According to WC, Ti₄Mg₂CN (P3̄m1) (under uniaxial strain of -1% in the [0001] direction) has a N(E) within ~0.2 eV of E_F of 0.720 states/eV per atom.
At the DFT (r2SCAN) level, Ru₅Nb₃Ti₂ (P4/mmm) (shear strain of +1.5% between the [001] and [110] directions) shows a N(E) within ~0.2 eV of E_F of 0.875 states/eV per atom, a strain energy per atom of 0.826 meV atom⁻¹ and a shearing stress (τ) of 1.181 GPa.
According to DFT (PBEsol), Co₂PtTi (P2₁/m) has a N(E) within ~0.2 eV of E_F of 0.934 states/eV per atom, a spin polarization ratio near the Fermi energy of -45.20 % and a max. atomic spin moment m_s of 1.063 μ_B.
At the hybrid DFT (HSE06) level, Ni₂PtCo₃ (P2/m) (under uniaxial strain of +0.75% in the [010] direction) shows a N(E) within ~0.2 eV of E_F of 0.289 states/eV per atom, a spin polarization ratio near the Fermi energy of -29.19 % and a max. atomic spin moment m_s of 2.240 μ_B.
At the DFT (PBEsol) level, InGa3PNAs2 (Pmm2) shows a N(E) within ~0.2 eV of E_F of 0.067 states/eV per atom.
According to hybrid DFT (HSE06), Cu₂Pd₃W (P4/mmm) (ε_biax = -1% in the (001) plane) has a N(E) within ~0.2 eV of E_F of 0.414 states/eV per atom.
At the DFT (LDA) level, CmS₂ (Fm3̄m) shows a N(E) within ~0.2 eV of E_F of 0.391 states/eV per atom, an average band velocity magnitude at E_F of 4.457 10⁵ m/s, a spin polarization ratio near the Fermi energy of 88.23 % and a max. atomic spin moment m_s of 6.200 μ_B.
According to v2-sregTM, Ti₄HfC₅ (R3̄m) (under uniaxial strain of +3% in the [112̄0] direction) has a N(E) within ~0.2 eV of E_F of 0.150 states/eV per atom.
At the DFT (LDA) level, Cu₄Ag₃Rh (I4/mmm) shows a N(E) within ~0.2 eV of E_F of 0.325 states/eV per atom.
At the TASK level, Al₂Ir₃Ta (P4/mmm) (at 5 GPa) shows a N(E) within ~0.2 eV of E_F of 0.235 states/eV per atom.
At the hybrid DFT (HSE06) level, Pd2PtC2 (C2) (on the lattice of Pd2PtB2) shows a N(E) within ~0.2 eV of E_F of 0.255 states/eV per atom.
At the DFT (PBEsol) level, SnIn₂Pd₃Cu₃Sb (Pm) ((001) plane strained biaxially by +1.5%, remaining dimensions unchanged) shows a N(E) within ~0.2 eV of E_F of 0.293 states/eV per atom and a mean in-plane stress (negative in compression) of 3.682 GPa.
At the DFT (PBEsol) level, Ti3AuIn2 (P4/mmm) (+3% biaxial strain in the (001) plane) shows a N(E) within ~0.2 eV of E_F of 0.916 states/eV per atom, a strain energy per atom of 14.25 meV atom⁻¹ and a mean in-plane stress (negative in compression) of 4.063 GPa.
At the DFT (PBEsol) level, Nb2Ag (Fmmm) shows a N(E) within ~0.2 eV of E_F of 0.665 states/eV per atom and an average band velocity magnitude at E_F of 4.651 10⁵ m/s.
At the r2SCAN-L level, MoCoAs₂ (P6₃/mmc) shows a N(E) within ~0.2 eV of E_F of 0.532 states/eV per atom.
According to DFT (r2SCAN), Ni₂ZrSi₂ (I4/mmm) has a N(E) within ~0.2 eV of E_F of 0.546 states/eV per atom.